## α-praseodymium metaborate, at 600 K
DFT-r2SCAN results
cubic force at classical thermal amplitudes (% of harmonic): 17
percentage share of four-phonon interactions in the scattering of heat-conducting phonons: 17
percentage of κ_lat carried by phonon coherences: 19

## Ca5Nb4O15 (P-3m1), holes
r2SCAN+SOC results
Seebeck coefficient at 900 K and a carrier concentration of 1e+18 cm⁻³: 840 μV K⁻¹
Seebeck coefficient at 900 K and a carrier concentration of 1e+19 cm⁻³: 641 μV K⁻¹
Seebeck coefficient at 900 K and a carrier concentration of 1e+20 cm⁻³: 443 μV K⁻¹
Seebeck coefficient at 900 K and a carrier concentration of 1e+21 cm⁻³: 246 μV K⁻¹

## tetragonal CeOsSi (P4/nmm)
DFT-r2SCAN results
average on-site force constant of Ce: 95 N/m
average on-site force constant of Os: 254 N/m
average on-site force constant of Si: 182 N/m

## orthorhombic CaYCuSe2S (Cmcm), n-type conduction
r2SCAN+SOC results
Seebeck coefficient at 900 K and a carrier concentration of 1e+18 cm⁻³: -598 μV K⁻¹
Seebeck coefficient at 900 K and a carrier concentration of 1e+19 cm⁻³: -402 μV K⁻¹
Seebeck coefficient at 900 K and a carrier concentration of 1e+20 cm⁻³: -212 μV K⁻¹
Seebeck coefficient at 900 K and a carrier concentration of 1e+21 cm⁻³: -70 μV K⁻¹

## rhombohedral KPt2Se3 (R-3m), mobile holes (h⁺)
HSE06+SOC results
Seebeck coefficient at 600 K and a carrier concentration of 1e+18 cm⁻³: 682 μV K⁻¹
Seebeck coefficient at 600 K and a carrier concentration of 1e+19 cm⁻³: 484 μV K⁻¹
Seebeck coefficient at 600 K and a carrier concentration of 1e+20 cm⁻³: 289 μV K⁻¹
Seebeck coefficient at 600 K and a carrier concentration of 1e+21 cm⁻³: 115 μV K⁻¹

## orthorhombic VC10N2H8F3 (I222)
r2SCAN+rVV10 and HSE06 results
elastic constant C44: 7.8 GPa
elastic constant C55: 3.4 GPa
elastic constant C66: 9.8 GPa

## SrZnMnF6 (P312)
r2SCAN+U results
average on-site force constant of Sr: 119 N/m
average on-site force constant of Zn: 182 N/m
average on-site force constant of Mn: 179 N/m
average on-site force constant of F: 90 N/m

## tetragonal lutetium oxide bromide (P4/nmm)
r2SCAN and r2SCAN+rVV10 results
static εr: 14